Calculated properties

Formula  Symmetry  Functional  Cell volume per atom [A^3/atom]
CrSn$_2$V$_3$(PO$_4$)$_6$  P1, #1  r2SCAN+U  12.7